Simulation summary

## 4H-SiC [P63mc], Ag on Si's site, 4H polytype, charge 0, spin 3/2, on the hexagonal site of Si, about C3v symmetry, nucleus: C with 4 Si at 1.87 to 1.89 Å, 4.78 Å from the atom with the most spin, mean of 6 alike
r2SCAN on HSE06 geometries results
remark: in a test radical the isotropic part was over 25% off the all-electron value
isotropic ¹³C hyperfine coupling a: 5.38 MHz
axial ¹³C hyperfine coupling b (A∥ = a + 2b): 1.74 MHz